formula  symmetry  system  theory  result
Cr3Rh7  Amm2, No. 38  (011) face  r²SCAN  specific surface energy 2.51 J/m2
AgZnInTe3  Cm, No. 8  -  r²SCAN  atomic volume 32.2 Å³/atom